DFT results

At the DFT-PBEsol level, a foreign Ru atom on the (100) crystal face of copper (Fm-3m) (unreconstructed vicinal (9 -1 1) surface, steps along [011], terrace width 11.4 Å, one Ru per 7.6 Å of step length, Ru substituting for a step-edge Cu atom) (remark: converged only to about 0.04 eV) shows a change in the work function from the clean surface's of 0.11 eV.
At the DFT-PBEsol level, Cl atom adsorption on the (0001) surface of ruthenium (P6_3/mmc) (Cl in a mid-terrace hcp site, bound to 3 terrace Ru atoms, one Cl per 8.1 Å of step, close-packed A step (square microfacet), unreconstructed vicinal (01-19) surface, alternating A and B steps, mean terrace width 10.5 Å) (remark: converged only to about 0.04 eV) shows a change in the work function from the clean surface's of -0.08 eV.
According to DFT-PBEsol, a foreign Cu atom on the (110) crystal face of molybdenum (Im-3m) (unreconstructed vicinal (5 4 -1) surface, steps along [1-11], terrace width 11.5 Å, one Cu per 8.1 Å of step length, Cu adatom at a terrace site) (remark: converged only to about 0.04 eV) has a change in the work function from the clean surface's of -0.14 eV.
According to DFT-PBEsol, a foreign Cd atom on the (111) crystal face of nickel (Fm-3m) (unreconstructed vicinal (557), A-type steps, 12.0 Å terraces, Cd substituting for a step-edge Ni atom, one per 7.3 Å of step length) (remark: converged only to about 0.04 eV) has a change in the work function from the clean surface's of -0.13 eV.